Q: What does r2SCAN+U give for RbFeTcO₅ (space group C2/m, monoclinic)?
A: The crystal density is 4.60 g cm⁻³ and the energy above the convex hull of competing phases is 158 meV atom⁻¹.

Task: estimate the PBEsol+DMFT at 600 K, paramagnetic result for Fe₄O₅ (space group C2/m, monoclinic) (double counting: following, kelvin: 600).
Answer: DMFT long-time local moment along one axis in the paramagnetic state, maximum over sites 4.8 μ_B

Q: What does HSE06 give for AgF₃ (silver trifluoride) (space group C2/c, monoclinic)?
A: The theoretical bandgap is 2.21 eV.

Q: What does HSE06 give for Hf₄Ta₂O₁₃ (space group Ima2, orthorhombic)?
A: The volume per atom is 10.5 A^3/atom.

Q: What does r2SCAN+rVV10 give for Cs₂CrI₄ (space group P4/mmm, tetragonal)?
A: The crystal density is 3.89 g cm⁻³, the energy above the convex hull of competing phases is 57 meV atom⁻¹ and the cohesion energy is 2.83 eV atom⁻¹.

Task: estimate the r²SCAN result for SrOs2Ga2B (space group P4/mmm).
Answer: crystal density 10.22 g cm⁻³, energy above the convex hull of competing phases 4 meV atom⁻¹, cohesion energy 5.37 eV atom⁻¹ and total density of states (TDOS) at EF 0.49 per eV per atom

Q: What does LDA against the same mixture give for Ni3Sb (space group Pmmn) (compare: mixture)?
A: The ΔE_LDA vs. competing-phase mixture is -28 meV atom⁻¹.

Q: What does r²SCAN give for NaGdSiS₄ (space group Pnma, orthorhombic)?
A: The volume per atom is 24.2 A^3/atom.

Task: estimate the r²SCAN result for Ru2CrSb (space group Fm-3m).
Answer: formation energy per atom -0.10 eV atom⁻¹

Q: What does HSE06 give for Na₂S₂O₇ (sodium disulfate) (space group Fmm2, orthorhombic)?
A: The theoretical direct gap Eg^dir is 7.25 eV, the crystal density is 2.41 g cm⁻³ and the energy above the convex hull of competing phases is 53 meV atom⁻¹.
When Na2S2O7 (P-1) is measured, the density is 2.658 g/cm³.

Task: estimate the G0W0 with the Bethe-Salpeter equation (from r2SCAN) result for BaBeSiO4 (space group P63) (remark: estimated for the indirect exciton, with the direct one at 6.90 eV).
Answer: theoretical Eg^opt (G0W0+BSE) 6.77 eV

Task: estimate the r²SCAN result for WCoP (space group P6̄2m, hexagonal).
Answer: formation energy per atom -0.36 eV atom⁻¹